Calculated properties

rVV10 predicts that In4SeS3 (space group Cm) (-0.5% biaxial strain in the (100) plane) has a volume of 28 Å³ per atom.
BEEF-vdW gives Ag2ZnSn intermetallic (space group Cmmm, #65) a volume of 20 Å³ per atom.
r2SCAN gives Ca2Au2AsSb (space group P3m1, #156) a volume of 24 Å³ per atom.
PET-OMAD-S (machine-learned potential) predicts that BaCd2C3N6 (space group C2/m, #12) has a volume of 15 Å³ per atom.
PBEsol gives the magnesium zinc oxide Mg3ZnO4 (space group R-3m, #166) (uniaxial strain ∥ [1-100]: -1.6%) a volume of 9 Å³ per atom.
PET-OMAD-S (machine-learned potential) predicts that Cu2IrMg intermetallic (space group P4/mmm, #123) has a volume of 13 Å³ per atom.
r2SCAN+D3(BJ)-ATM gives InGa4P5 (space group Imm2) a volume of 21 Å³ per atom.
r2SCAN gives CsKRb2Na4Te4 (space group I4mm, #107) a volume of 38 Å³ per atom.